DFT results

Mo(110)-(2×1)-O (0.5 ML, threefold hollow sites), HfCl4 adsorbed on a full inhibitor layer of (dimethylamino)trimethylsilane (bound by SiMe3(NMe2) → SiC3H9* + C2H6N*; 1.1 per nm²), in-plane cell area 1.82 nm² by r2SCAN+rVV10 → shortest distance from the molecule's Cl to the surface's Mo 2.59 Å, shortest distance from the molecule's Hf to the surface's O 2.05 Å, height of the precursor's Hf above the undisturbed layer's top heavy atom -0.5 Å, net Bader charge of the adsorbed molecule -0.05 e